We ran PET-OMat-S (machine-learned potential) on CoPtNi2Si5 in P3m1 and found that its lowest zone-centre optic mode frequency (negative when imaginary) is 62.33 cm^-1.
We ran PBEsol on Sc3ZnN in Cmcm and found that its lowest zone-centre optic mode frequency (negative when imaginary) is 98.09 cm^-1.
When Sc4PdCu2Ga in R-3m is calculated with PET-OMAD-S (machine-learned potential), the lowest zone-centre optic mode frequency (negative when imaginary) is 71.60 cm^-1.
We ran PET-OMAD-S (machine-learned potential) on In2B4P3Sb3 in P3m1 and found that its lowest zone-centre optic mode frequency (negative when imaginary) is 23.08 cm^-1.
When Sr3Mg3In2Ga in P-62m is calculated with HSE06, the lowest zone-centre optic mode frequency (negative when imaginary) is 62.07 cm^-1.
We ran r2SCAN on PtCoAl in P-62m and found that its lowest zone-centre optic mode frequency (negative when imaginary) is 74.75 cm^-1.
When BiSO in I4/mmm is calculated with LDA, the lowest zone-centre optic mode frequency (negative when imaginary) is 64.23 cm^-1.
We ran r2SCAN+D3(BJ) on C6H22Br4N2Sn in P-1 (at 2 gigapascals) and found that its lowest zone-centre optic mode frequency (negative when imaginary) is 40.60 cm^-1.